Calculated properties

Within ωB97M-V/SMD//B3LYP-D4, the aqueous-phase reaction between Si(OH)$_{2}$(CH$_{3}$)$_{2}$ and HF forming SiF(OH)(CH$_{3}$)$_{2}$ and H$_{2}$O (un-ionized molecules at 1 M in pure water, without explicit solvation) (remark: checked against only a few measurements; the continuum hydrates HF too weakly) is found to have a ΔG$_{rxn}$ at 25 °C of -42.7 kJ mol⁻¹ and an electronic reaction energy ΔE of -51.4 kJ mol⁻¹.